Crystal	Case	Theory	Remark	Result
Si(OEt)4 adsorbed on amorphous HfO2 with 6.7 F per nm²	coverage 0.84 per nm², intact	r2SCAN+rVV10	one small patch, and a learned potential made the glass; the surface is metastable, as it has a lower form	surface deformation energy 0.46 eV; adsorbate distortion energy 0.48 eV; adsorbate-surface interaction energy E_int at the adsorbed geometry -3.34 eV; nonlocal vdW term of the adsorption energy -0.83 eV
N₂ on the fluorinated (111) surface of bixbyite In₂O₃ carrying 3.4 bridging F atoms per nm²	coverage 0.56 per nm², intact	r2SCAN+rVV10	-	surface deformation energy 0.01 eV; adsorbate distortion energy 0.00 eV; adsorbate-surface interaction energy E_int at the adsorbed geometry -0.28 eV; nonlocal vdW term of the adsorption energy -0.11 eV; ΔZPE of adsorption 0.03 eV; largest harmonic wavenumber of the adsorbed species 2433 cm^-1
EtOH adsorbed on bare α-Al2O3(1-102)	coverage 0.82 per nm², intact	r2SCAN+rVV10	-	surface deformation energy 0.39 eV; adsorbate distortion energy 0.16 eV; adsorbate-surface interaction energy E_int at the adsorbed geometry -2.49 eV; nonlocal vdW term of the adsorption energy -0.30 eV
O₃ adsorbed on GaN(101̄0) with one OH on each top Ga and one H on each top N	coverage 1.01 per nm², intact	r2SCAN+rVV10	-	surface deformation energy 0.03 eV; adsorbate distortion energy 0.01 eV; adsorbate-surface interaction energy E_int at the adsorbed geometry -0.53 eV; nonlocal vdW term of the adsorption energy -0.18 eV; ΔZPE of adsorption 0.03 eV; largest harmonic wavenumber of the adsorbed species 1196 cm^-1
InMe3 adsorbed on Ge(100)-(2×1), with one SH and one H on each dimer, and every SH on the same side of the row	coverage 0.78 per nm², intact	r2SCAN+rVV10	at best metastable, as a reacted form is lower in r2SCAN+rVV10	surface deformation energy 0.04 eV; adsorbate distortion energy 0.06 eV; adsorbate-surface interaction energy E_int at the adsorbed geometry -0.85 eV; nonlocal vdW term of the adsorption energy -0.33 eV
H₂O₂ on anatase TiO₂(101) after fluorination to 5.2 terminal and 5.2 bridging F per nm²	coverage 0.86 per nm², intact	r2SCAN+rVV10	-	surface deformation energy 0.73 eV; adsorbate distortion energy 0.02 eV; adsorbate-surface interaction energy E_int at the adsorbed geometry -1.19 eV; nonlocal vdW term of the adsorption energy -0.19 eV; ΔZPE of adsorption 0.09 eV; largest harmonic wavenumber of the adsorbed species 3652 cm^-1
MeOH adsorbed on bare monoclinic ZrO2(001)	coverage 0.93 per nm², intact	r2SCAN+rVV10	the surface is metastable, as it has a lower form; at best metastable, as a reacted form is lower in r2SCAN+rVV10	surface deformation energy 0.27 eV; adsorbate distortion energy 0.10 eV; adsorbate-surface interaction energy E_int at the adsorbed geometry -2.07 eV; nonlocal vdW term of the adsorption energy -0.23 eV; ΔZPE of adsorption 0.06 eV; largest harmonic wavenumber of the adsorbed species 3179 cm^-1
adsorbed H₂ on bare Ni(111)	coverage 1.20 per nm², intact	r2SCAN+rVV10	partly dissociated, with a bond stretched by over 18%; at best metastable, as a reacted form is lower in r2SCAN+rVV10	surface deformation energy 0.05 eV; adsorbate distortion energy 0.26 eV; adsorbate-surface interaction energy E_int at the adsorbed geometry -0.65 eV; nonlocal vdW term of the adsorption energy -0.07 eV; ΔZPE of adsorption 0.09 eV; largest harmonic wavenumber of the adsorbed species 2610 cm^-1
acetylacetone (enol) adsorbed on bare Ag(111)	coverage 0.87 per nm², intact	r2SCAN+rVV10	-	surface deformation energy 0.01 eV; adsorbate distortion energy 0.02 eV; adsorbate-surface interaction energy E_int at the adsorbed geometry -0.82 eV; nonlocal vdW term of the adsorption energy -0.50 eV
Si₂Cl₆ over fluorinated β-Ga₂O₃(010) bearing F at 2.9 nm⁻² in terminal and 8.7 nm⁻² in bridging sites	coverage 0.73 per nm², intact	r2SCAN+rVV10	the surface is metastable, as it has a lower form	surface deformation energy 0.85 eV; adsorbate distortion energy 1.51 eV; adsorbate-surface interaction energy E_int at the adsorbed geometry -3.39 eV; nonlocal vdW term of the adsorption energy -0.54 eV
W(CO)₆ adsorbed on Si(110)-(1×1)-H with monolayer H termination of the top Si atoms	coverage 0.80 per nm², intact	r2SCAN+rVV10	-	surface deformation energy 0.00 eV; adsorbate distortion energy 0.00 eV; adsorbate-surface interaction energy E_int at the adsorbed geometry -0.34 eV; nonlocal vdW term of the adsorption energy -0.27 eV
(2,4-dimethylpentadienyl)(ethylcyclopentadienyl)ruthenium adsorbed on bare θ-TaN(0001), ending in Ta	coverage 1.12 per nm², intact	r2SCAN+rVV10	the program warned about an electronic state; partly dissociated, with a bond stretched by over 18%; the surface is metastable, as it has a lower form; at best metastable, as a reacted form is lower in r2SCAN+rVV10	surface deformation energy 0.40 eV; nonlocal vdW term of the adsorption energy -1.59 eV
EtSH adsorbed on α-quartz SiO2(10-10) with 7.6 vicinal silanols per nm²	coverage 0.76 per nm², intact	r2SCAN+rVV10	-	surface deformation energy 0.14 eV; adsorbate distortion energy 0.03 eV; adsorbate-surface interaction energy E_int at the adsorbed geometry -0.68 eV; nonlocal vdW term of the adsorption energy -0.22 eV